Within PET-MAD-S 1.6 (machine-learned potential), Ge1 S2 Zn1 (R-3m) is found to have a formation energy of -0.4 eV/atom.
Within PBE, HoMnB3C (Pbam) is found to have a formation energy of -0.4 eV/atom.
In experiments on ZrZn2 (Fd-3m), the formation enthalpy is -148 kJ/mol, or -0.512 eV/atom (298 K). Within PET-OMat-S (machine-learned potential), C15 ZrZn2 (Fd-3m) is found to have a formation energy of -0.3 eV/atom.
Fe4 Pd1 (R-3m) was studied in BLYP (remark: doubtful: it includes the strain energy of another functional's geometry), where its formation energy equals 0.1 eV/atom.
Within r2SCAN+rVV10, Hf1 Si6 Ta2 (C222) (remark: doubtful: it includes the strain energy of another functional's geometry) is found to have a formation energy of -0.5 eV/atom.
Cu1 Li2 Sn1 (Fm-3m) was studied in PET-OMat-S (machine-learned potential), where its formation energy equals -0.2 eV/atom.
Within PBEsol, Mg3Zn4O7 (Cm) (Cm order with 43% unlike pairs) is found to have a formation energy of -2.0 eV/atom.
Al3 B1 N6 Sc2 (Cm) was studied in revPBE (remark: doubtful: it includes the strain energy of another functional's geometry), where its formation energy equals -1.0 eV/atom.